Calculated properties

| Formula | Symmetry | Case | Theory | Remark | Result |
|---|---|---|---|---|---|
| sinoite (disilicon dinitride oxide) | - | bismuth atom occupying a silicon lattice site (Bi_Si), net spin 1 μB at charge -2 and 0 μB at charge -3, in a metastable form at charge -2 | DD-r²SCAN | it has rearranged away from the named sites; one charge is never the lowest (negative U); the same atoms are lower as another defect | mass-weighted lattice relaxation ΔQ between the -2 and -3 charge states 17.00 amu^½ Å; peak atomic displacement for the -2/-3 charge-state pair 1.06 Å |
| Si at the coincidence interface of Cu(111) with Ta-terminated rock-salt TaN(111) | - | substituting on the most compressed Cu site, one solute atom per 0.72 nm², matched at 13:9 surface cells, rotated by 13.9°, TaN strained by -2.3% and -2.3% | r²SCAN | not checked against measurements; an idealized interface, with no sites tried inside the TaN; the partner has distorted | impurity segregation energy with respect to the substitutional position in bulk Cu (negative = attractive) -0.58 eV |
| argutite (germania) | - | palladium atom occupying a germanium lattice site (Pd_Ge) | DD-RSH-CAM | a further charge may be stable | lowest stable charge state q -2 e |
| single Hf adatom at a close-packed step of Nb(110) | - | - | transition-state theory on RPBE with PBEsol's prefactor | the same calculation in r2SCAN+rVV10 missed its lab check on barriers; the slab's magnetism may be an artefact; the prefactor is assumed, and may be tenfold off | exchange rate per path for step descent at 25 °C 2400 s⁻¹; exchange rate per path for step descent at 100 °C 130000 s⁻¹; exchange rate per path for step descent at 250 °C 1.2e+07 s⁻¹; exchange rate per path for step descent at 400 °C 1.5e+08 s⁻¹ |
| monoclinic zirconium dioxide | P2₁/c, monoclinic | nitrogen atom occupying an oxygen lattice site (N_O), on the O site with 3 Zr neighbours at a mean 2.09 Å, net spin 1 μB at charge +2 and 0 μB at charge +1, in a metastable form at charge +2 | HSE | one charge is never the lowest (negative U); such energies were too low in their lab check | vertical photoluminescence energy for electron capture at charge +2 2.29 eV; vertical photoionization energy for electron emission from charge state +1 4.90 eV |
| isolated Rh adatom at the A-type step (square microfacet) of Ag(111) | - | - | transition-state theory on PBEsol with r²SCAN+rVV10's prefactor | the same calculation in r2SCAN+rVV10 missed its lab check on barriers; the adatom is metastable, as it's lower once it enters or rearranges the surface; only a scale, as the barrier is under 3 kT | terrace diffusion hop rate per path at 250 °C 1.4e+11 s⁻¹; terrace diffusion hop rate per path at 400 °C 2.3e+11 s⁻¹ |
| gaseous InH(OtBu) | - | name: (tert-butoxo)hydridoindium | binary-encounter-Bethe (BEB) theory on G0W0 levels//ωB97X-D3(BJ) | not checked against measurements | σ_ion (total, electron impact, 8 eV) 0.0254 Å²; σ_ion (total, electron impact, 10 eV) 0.354 Å²; σ_ion (total, electron impact, 12 eV) 1.02 Å²; σ_ion (total, electron impact, 15 eV) 2.93 Å²; σ_ion (total, electron impact, 20 eV) 6.99 Å²; σ_ion (total, electron impact, 30 eV) 12.7 Å² |
| cubic Y2O3 | Ia-3 | vacancy of O next to a vacancy of Y, charge -2, spin 1/2, on the Y site with 6 O at a mean 2.28 Å, about C1 symmetry, nucleus: Y with 5 O at 2.20 to 2.35 Å, with the most spin | r²SCAN on HSE06 geometries | hardly checked against measurements for such a metal; the orbital term is left out, and may be large; the isotropic part lacks core polarization | ⁸⁹Y isotropic hyperfine coupling constant -103 MHz; anisotropic ⁸⁹Y hyperfine parameter b (A∥ = a + 2b) -5.95 MHz |
| a-In-Ga-O (cation ratio In:Ga = 1:2) | - | In atom (bonded to 5 O; 3.99 Å from the defect) at an O vacancy holding one H (charge +1; as H on metal; the missing O was bonded to 3 Ga; nearest metals Ga at 1.6 Å, Ga at 2.8 Å, Ga at 2.9 Å, In at 3.1 Å and Ga at 3.5 Å) | HSE06 on r²SCAN geometries | such values missed their lab check, which had only other elements; a learned potential made the glass; the sign means little, as η is near 1 | ¹¹⁵In quadrupolar coupling constant C_Q 319 MHz |
| additional N atom in a-W₆₄B₂₀N₁₆ | - | mean over cells, without zero-point energy | r²SCAN | not checked against measurements; a site's energy may be too low, if the glass itself settled; a most stable site has a host atom moved to another place, and a lower one may have been missed; a cell of the glass isn't fully settled; the settled glass's own saddles weren't calculated, which makes the barrier unsure; exchange with the host's own atoms wasn't searched, and may be easier; for H in metallic glasses such barriers are mostly above the measured ones; a learned potential made the glass | activation energy for diffusion 2.47 eV |
| initially bare TiN(100), then modified (added O: 11.2 per nm²) | - | recoil ejection of Ti from the surface, kick along the outward normal to the Ti atom, which has 1 Ti-N and 4 Ti-O bonds to the surface and lies 0.42 Å below the highest atom, 0.71 nm² cell at 0 K, one trajectory after a recoil of 23.52 eV | r²SCAN molecular dynamics | - | increase in potential energy at t = 5.61 fs 1.65 eV; increase in potential energy at t = 11.52 fs 4.09 eV; increase in potential energy at t = 16.82 fs 6.65 eV; increase in potential energy at t = 24.06 fs 10.57 eV; increase in potential energy at t = 32.76 fs 13.20 eV; increase in potential energy at t = 41.44 fs 13.65 eV |
| hydroxylated monoclinic HfO2(-111), with 2.3 terminal OH and 2.3 bridging OH per nm² | - | band of the antisymmetric deformation of CH3 bonded to C (2 modes per cell) at the reacting site after the step O-H* + Ru(EtCp)(dmpd) → O-Ru(EtCp)* + Hdmpd (dmpd = 2,4-dimethylpentadienyl), 1.3 nm² cell | r²SCAN+rVV10 | such values missed their lab check in r2SCAN+rVV10; the product may have lower forms | minimum harmonic wavenumber among the band's modes 1487 cm^-1; highest harmonic normal-mode frequency within the band 1494 cm^-1 |
| ZrSi2 | Cmcm | interstitial Cd | r²SCAN | not checked against measurements; it pushes an atom of Si off its site | dissolution energy of Cd, referenced to bulk Cd 3.81 eV |
| amorphous multicomponent oxide with In, Ga and Zn cations in a mole ratio of 1:1:2 | - | O atom (bonded to 1 In, 1 Ga and 2 Zn; 3.68 Å from the defect) at an O vacancy holding two H (charge +2; as one H on metal and a hydroxyl; the missing O was bonded to 1 Ga and 2 Zn; nearest metals Ga at 1.9 Å, Zn at 2.0 Å, Zn at 2.5 Å, Ga at 3.3 Å and Zn at 3.4 Å) | LAK on r²SCAN geometries | such values missed their lab check; a learned potential made the glass | C_Q(¹⁷O) 1.96 MHz |
| C (carbon) | Fd3̄m, cubic | vacancy-aluminum pair (V_C–Al_C), charge 0, spin 1/2, about Cs symmetry, nucleus: C with 4 C at 1.53 to 1.54 Å, 2.45 Å from the atom with the most spin, mean of 4 alike | r²SCAN on HSE06 geometries | - | site spin magnetisation (Voronoi-cell integration) 0.016 electrons |
| GaN (gallium nitride) | - | magnesium-cadmium pair (Mg_Ga–Cd_Ga), charge 0, spin 1, about Cs symmetry, nucleus: Ga with 4 N at 1.93 to 1.96 Å, 5.2 Å from the atom with the most spin | DD-PBE0 on HSE06 geometries | - | C_Q(⁶⁹Ga) 9.52 MHz; site spin magnetisation (Voronoi-cell integration) -0.003 electrons |
| gas-phase dissociative ionization e⁻ + RhCp(PH3) → RhCp⁺ + PH3 + 2 e⁻ | - | - | CCSD(T)//ωB97X-D3(BJ) | not checked against measurements; a ground state's spin is unsure | E_th (thermochemical, 0 K) 8.09 eV |
| WSi₂ (tungsten disilicide) | I4/mmm, tetragonal | self-supporting film (orientation (001), thickness 3.12 nm), 24 atomic layers, both faces Si-terminated and cut 1.29 Å above the next W layer, 300 K, current along [110] | PBEsol on rescaled r²SCAN geometries | not checked against measurements | ballistic electrical conductance per unit width with a rigid -0.2 eV shift of the Fermi level 11.5 G₀/nm; ballistic electrical conductance per unit width with a rigid -0.1 eV shift of the Fermi level 9.71 G₀/nm; ballistic electrical conductance per unit width with a rigid +0.1 eV shift of the Fermi level 9.85 G₀/nm; ballistic electrical conductance per unit width with a rigid +0.2 eV shift of the Fermi level 11.8 G₀/nm |
| BAs:S (F-43m, [S] = 1.1×10²¹ cm⁻³, 3.12% of the As sublattice) | - | periodic array of neutral dopants, at the undoped r2SCAN lattice, no spin-orbit coupling | LAK on r²SCAN geometries | not checked against measurements | dopant-induced VB edge shift (host-core reference) -0.085 eV; unfolded weight at the valence band edge E_v 98 %; atom-projected weight of S at the valence band edge E_V 1.1 %; CBM shift upon doping, with host-core alignment -0.114 eV; remaining spectral weight at the bottom of the conduction band 95 %; projection of the CBM state onto S 6.5 % |
| GaAs (gallium arsenide) | - | gallium-gallium pair (Ga_As–Ga_As), charge -1, spin 1/2, about C1 symmetry, nucleus: Ga with 4 As at 2.44 to 2.46 Å, 6.13 Å from the atom with the most spin | DD-PBE0 on HSE06 geometries | sensitive to the k-mesh; the isotropic part lacks core polarization | ⁶⁹Ga isotropic hyperfine coupling 51.8 MHz; Ga-69 dipolar hyperfine constant A_dip (A∥ = A_iso + 2A_dip) 10.3 MHz |
| a-In-Ga-O (cation ratio In:Ga = 1:5) | - | Ga atom (bonded to 5 O; 3.98 Å from the defect) at interstitial H (charge -1; as H on metal; nearest metals Ga at 1.7 Å, In at 1.8 Å, Ga at 2.3 Å, In at 2.8 Å and Ga at 3.6 Å) | r²SCAN | not checked against measurements; a learned potential made the glass; usually not the lowest form at this charge; without the cell's charged background, about 0.2 eV higher per unit of positive charge; with the core hole its sign may differ | Ga 1s binding energy shift in the initial-state approximation, relative to the Ga mean in the pristine film 0.30 eV; Ga 1s binding energy shift in the initial-state approximation, relative to the same atom without the defect 0.04 eV |
| W (tungsten) | Pm3̄n, cubic | vanadium diffusion by exchange with a vacancy, on W's site, paired with a vacancy of W | RPBE on r²SCAN geometries | not checked against measurements | migration energy along [100] 2.66 eV; upper bound on the barrier to 3D long-range migration, E_m 2.81 eV; highest saddle-point energy for solute jumps, relative to the most stable solute–vacancy pair 2.30 eV; binding energy of the solute–vacancy pair (positive values mean binding) -0.05 eV |
| gas-phase protolysis NbH3Cp2 + HCOOH → NbH3(HCOO)Cp + CpH | - | - | ωB97M-V//ωB97X-D3(BJ) | - | transmission coefficient κ (Eckart tunneling, highest TS, 100 °C) 2.3; transmission coefficient κ (Eckart tunneling, highest TS, 200 °C) 1.7; transmission coefficient κ (Eckart tunneling, highest TS, 300 °C) 1.4; transmission coefficient κ (Eckart tunneling, highest TS, 400 °C) 1.3 |
| amorphous multicomponent oxide with In, Ga and Zn cations in a mole ratio of 1:4:1 | - | Ga atom (bonded to 4 O; 3.63 Å from the defect) at interstitial H (charge -1; as H on metal; nearest metals Ga at 1.8 Å, In at 1.9 Å, Ga at 2.2 Å, Ga at 3.2 Å and Ga at 3.3 Å) | r²SCAN | such values missed their lab check; a learned potential made the glass; usually not the lowest form at this charge; includes a lasting rearrangement of the glass | ⁷¹Ga QCC (C_Q) 14.4 MHz; asymmetry parameter of the nuclear quadrupole interaction 0.40 |